Calculations on GeMnO<sub>4</sub> in P4<sub>2</sub>/m with r2SCAN yield a magnetic moment per atom of 0.00 Bohr magnetons per atom.
Calculations on the cobalt platinum iridium telluride CoPt<sub>2</sub>IrTe<sub>6</sub> in P-1 with r²SCAN+rVV10 yield a ΔE<sub>f</sub> of -0.24 eV/atom.
With r²SCAN+rVV10, we obtain for the Ag<sub>2</sub>BiIO<sub>6</sub>(110) surface in C2/m (remark: perhaps lowered by a distortion) a specific surface energy of 0.85 J/m^2.
Calculations on Sr3MnGe4As2 in P-3m1 with r2SCAN yield a shear modulus μ of 29 GPa and an elastic modulus of 73 GPa.
Calculations on the titanium tin oxide Ti<sub>2</sub>SnO<sub>5</sub> in P-1 with r²SCAN+rVV10 yield a volume per atom of 13.2 Å^3/atom.
Calculations on MgMn3Te4 in P4/nmm with r²SCAN+rVV10 yield a maximum atomic magnetic moment μ<sub>max</sub> of 4.15 μB, a μ<sub>0M</sub> of 0.00 T and an energy of the lowest non-ferromagnetic order relative to the ferromagnetic state of -389 meV per magnetic atom.
Calculations on VSnAs2 in Cm with r²SCAN+rVV10 yield a ΔE<sub>f</sub> of -0.18 eV/atom.
Calculations on ScIn4N5 in I4/m with r2SCAN yield a volume per atom of 12.4 Å^3/atom.